crystal, space group, case, functional, remark, surface energy [J/m2]
cubic RbKCl2(110) surface, #225, 10.8 Å thick film, OFR2, doubtful: it includes the strain energy of another functional's geometry, 0.2
tetragonal Y2NiZn(110) surface, #123, 12.1 Å thick film, SevenNet-0 (machine-learned potential), -, 0.8
LaNi2SnP, P4/nmm, "(100) surface, 8.5 Å film", DFT-HSE06, doubtful: it includes the strain energy of another functional's geometry, 1.1
monoclinic Sc2Ge2Te5(010) surface, #8, 11.7 Å thick film, DFT-r2SCAN, -, 0.2
monoclinic NiCu2Al2(010) surface, #8, 7.1 Å thick film, HISS, doubtful: it includes the strain energy of another functional's geometry, 1.8
orthorhombic ZrIrSi(100) surface, #62, 13.0 Å thick film, MACE-MPA-0 (machine-learned potential), -, 2.4
monoclinic WSb2S(110) surface, #12, 15.6 Å thick film, PET-OMat-S (machine-learned potential), -, 0.8
CoVS3, P21/m, "(100) surface, 11.6 Å film", DFT-HSE06, doubtful: it includes the strain energy of another functional's geometry, 1.2
rhombohedral Mg3Ni2In2(0001) surface, #166, 13.9 Å thick film, rev-vdW-DF2, doubtful: it includes the strain energy of another functional's geometry, 1.0
tetragonal Ca4PbTe5(001) surface, #139, 15.8 Å thick film, DFT-PBEsol, -, 0.4
orthorhombic MoNiB2(001) surface, #62, 8.9 Å thick film, MACE-MPA-0 (machine-learned potential), -, 2.6
tetragonal Zr2FeIn(110) surface, #123, 6.7 Å thick film, DFT (LDA), doubtful: it includes the strain energy of another functional's geometry, 1.7